Calculated properties

Formula  Space group  Case  Theory  Remark  Result
silicon (Si)  -  interstitial boron, charge +1  r2SCAN + T-matrix  not checked against measurements  lowest resonant phonon-scattering frequency (sharp or broad, from the scattering phase shifts) 6.1 THz
ZnTe  F-43m  Si on Te's site, charge -2, no free-carrier scattering, 1e20 defects/cm³  PBEsol (partly with r2SCAN force constants) + T-matrix and Boltzmann transport  the same calculation in r2SCAN missed its lab check on dopants that give free carriers; the defect's scattering is probably a little low; the change in the bonds probably reaches beyond the atoms calculated  lattice thermal conductivity at 300 K (free paths limited by boundaries to 20 nm) 2.44 W/(m K); lattice thermal conductivity at 300 K (free paths limited by boundaries to 100 nm) 4.93 W/(m K); lattice thermal conductivity at 300 K (free paths limited by boundaries to 1000 nm) 10.3 W/(m K)
freestanding HfO<sub>2</sub> membrane with (101) faces and 5 cation layers, derived from the tetragonal P42/nmc polymorph  -  indexed on a 3.6 × 3.6 × 5.2 Å cell, with 5 H2O taken up on each face per 45 Å² cell  r2SCAN+rVV10  not checked against measurements; it may have no barrier to the lower form; only metastable  surface stress along the cell's 7.13 Å edge (positive if tensile) -2.03 N/m; surface stress perpendicular to the cell's 7.13 Å edge (positive if tensile) -1.09 N/m; magnitude of the shear surface stress along the cell's 7.13 Å edge 0.25 N/m
dissociation of adsorbed AlH<sub>3</sub>(N(CH<sub>3</sub>)<sub>3</sub>) into adsorbed AlH<sub>3</sub> and adsorbed N(CH<sub>3</sub>)<sub>3</sub> on Ru(0001) with 9.8 O nm⁻² preadsorbed  -  1.02 nm² cell  RPBE//rev-vdW-DF2  the barrier may be too high, as the path starts above the reactants' lowest state; any barrier to entering the layer is left out  energy of the transition state relative to the gas-phase reactant -0.64 eV
an extra C atom in amorphous TaC  -  mean over cells, at the highest saddle of the easiest endless path  DFT (r2SCAN)  a learned potential made the glass  distance from C to the nearest host atom 1.63 Å; coordination number of C 4.3
bond-breaking step IrH(PF<sub>3</sub>)<sub>4</sub>* → Ir(PF<sub>3</sub>)<sub>4</sub>* + H* on oxygen-precovered iridium (111), 5.0 O nm⁻²  -  1.61 nm² cell  optB88-vdW//rev-vdW-DF2  this method puts whole depositions too far uphill; a pose with a barely broken bond is lower; an adsorbed state may be short-lived  reaction energy (each species adsorbed separately) 0.43 eV
amorphous In-Ga-Zn oxide (In:Ga:Zn = 2:3:1)  -  O atom (bonded to 1 In, 1 Ga and 2 Zn; 2.91 Å from the defect) at interstitial H (charge -1; as a hydroxyl; nearest metals Zn at 2.4 Å, Zn at 2.5 Å, In at 2.6 Å, Ga at 2.9 Å and Ga at 3.3 Å)  DFT (r2SCAN)  such values missed their lab check; a learned potential made the glass; metals trap two of the electrons, and in HSE06 such forms are almost never as stable as charge +1; includes a lasting rearrangement of the glass; the sign means little, as η is near 1  quadrupole coupling C_Q of ¹⁷O 1.31 MHz; field-gradient asymmetry η 0.98
rhombohedral lanthanum aluminate  -  interstitial iron, in the lowest form on its migration path  DFT (PBEsol)  rough, as the host's stress is far from linear; a rival form or path lies close; not checked against measurements  relaxation volume (charge +3, Fermi level at the valence band top) 19.2 Å³; relaxation volume (charge +3, Fermi level at the conduction band bottom) 15.7 Å³